Formula	Case	Method	Remark	E_form(q = 0) [eV]
an O vacancy near the interface of amorphous Al2O3 on ZnO(11-20)	3.5 Å into the amorphous Al2O3 from interface 2, at a site bonded to 3 Al, Fermi level at the VBM of ZnO, against O2 molecules	HISS	one site in one model; not checked against measurements	6.99